Calculated properties

Crystal; Space group; System; Theory; Remark; Workfunction [eV]
(100) Bi1 Ni1 O4 surface; I41md, #109; 10.0 Å slab; PBEsol; doubtful; 6.53
(10-11) Au4 Ga2 In1 surface; R-3m, #166; 3.6 Å slab; HISS; -; 4.48
(010) Co1 Cu3 surface; C2/m, #12; 4.9 Å slab; r²SCAN; -; 4.42
(10-10) Mg3 Pd2 Ru1 Sn3 surface; P-62m, #189; 19.7 Å slab; vdW-DF2; -; 4.52
(110) Sc4 Zr1 surface; I4/m, #87; 15.2 Å slab; N12; -; 2.77
Zr3Ir2PdAl3; P-62m; (10-10) surface, 12.3 Å film; PBEsol; -; 4.03
Au5Ag2Al; Pbam; (100) surface, 5.6 Å film; HSE06; doubtful; 4.46
TaPd3; -; (10-10) film, about 14 Å thick ({10-10} on the underlying hexagonal axes), with Au for the outermost Pd; r²SCAN; -; 4.88
Al1 Cu1 Ir1 Ni1; -; (110) film, thickness ≈ 8 Å, Pt substituted for the outermost Al; HSE06; -; 5.18
Po; R-3m; (10-10) surface, 12.4 Å film; SG4; -; 3.98
TaNi2Al5; I4/mmm; (100) surface, 3.9 Å film; PBEsol; -; 4.44
(11-20) C1 Cr2 Zn1 surface; R-3m, #166; 5.6 Å slab; PBEsol; -; 4.15